DFT results

r2SCAN meta-GGA gives V5Mo4Cr [P4/mmm] a field gradient Vzz (Cr) of -1.25 ×10²¹ V/m², a field gradient's asymmetry (Cr) of 0.00, a quadrupole coupling size (Cr) of 4.54 MHz and a highest NQR line (Cr) of 2.27 MHz.
r2SCAN meta-GGA gives Ca3Mg2Zn [Cmcm] a field gradient Vzz (Mg) of -0.56 ×10²¹ V/m², a field gradient's asymmetry (Mg) of 0.47, a quadrupole coupling size (Mg) of 2.71 MHz, a highest NQR line (Mg) of 0.783 MHz, a field gradient Vzz (Zn) of 1.86 ×10²¹ V/m² and a field gradient's asymmetry (Zn) of 0.18.
r2SCAN+rVV10 predicts that CsInThCl6 [P-31c] has a field gradient Vzz (Cl) of 2.32 ×10²¹ V/m², a field gradient's asymmetry (Cl) of 0.96, a quadrupole coupling size (Cl) of 4.57 MHz and a highest NQR line (Cl) of 2.62 MHz.
r2SCAN meta-GGA gives ZnAsF5 [C2/c] a field gradient Vzz (Zn) of 9.79 ×10²¹ V/m², a field gradient's asymmetry (Zn) of 0.71, a quadrupole coupling size (Zn) of 28.9 MHz, a highest NQR line (Zn) of 8.02 MHz, a field gradient Vzz (As) of -22.9 ×10²¹ V/m² and a field gradient's asymmetry (As) of 0.18.
r2SCAN+rVV10 gives Ca3AlP3 [P-1] a field gradient Vzz (Al) of -1.81 ×10²¹ V/m², a field gradient's asymmetry (Al) of 0.75, a quadrupole coupling size (Al) of 6.42 MHz and a highest NQR line (Al) of 1.77 MHz.
r2SCAN meta-GGA gives AgSO4 [Pnma] a field gradient Vzz (Ag) of -12.8 ×10²¹ V/m², a field gradient's asymmetry (Ag) of 0.31, a field gradient Vzz (S) of -2.78 ×10²¹ V/m², a field gradient's asymmetry (S) of 0.94, a quadrupole coupling size (S) of 4.66 MHz and a highest NQR line (S) of 2.65 MHz.
r2SCAN+rVV10 predicts that YOAt [P4/nmm] has a field gradient Vzz (Y) of 8.63 ×10²¹ V/m², a field gradient's asymmetry (Y) of 0.00, a field gradient Vzz (O) of 0.44 ×10²¹ V/m², a field gradient's asymmetry (O) of 0.00, a quadrupole coupling size (O) of 0.273 MHz and a highest NQR line (O) of 0.082 MHz.
r2SCAN meta-GGA predicts that La2FeGe3 [Fmmm] has a field gradient Vzz (Fe) of 7.44 ×10²¹ V/m² and a field gradient's asymmetry (Fe) of 0.45.